crystal & case & functional & remark & Zn-for-Si substitution energy vs. solid zinc and silicon [eV] & energy of the impurity at this site relative to the same kind of site 5.0 Å deep (negative means more stable here) [eV] \\
\hline
Zn in place of one Si atom 1.6 Å below the Ni/Si-terminated NiSi(010) surface & axes b < a < c & BEEF-vdW on rescaled rev-vdW-DF2 geometries & the same calculation in rev-vdW-DF2 missed its lab check on pure metals & 0.78 & 0.11 \\